First-principles data

HSE06 on r2SCAN geometries predicts that an O atom (bonded to 1 In, 1 Ga and 1 Zn; 2.82 Å from the defect) at an O vacancy holding one H (charge -1; as H on metal; the missing O was bonded to 1 In, 1 Ga and 1 Zn; nearest metals Zn at 1.7 Å, In at 2.0 Å, Ga at 2.6 Å, Ga at 3.4 Å and Ga at 3.6 Å) in amorphous InGaZnO4 (cooled at 3 K/ps) (remark: such values missed their lab check; a learned potential made the glass; metals trap two of the electrons, and in HSE06 such forms are almost never as stable as charge +1) has a ¹⁷O quadrupole coupling C_Q (eQV_zz/h) of 4.06 MHz.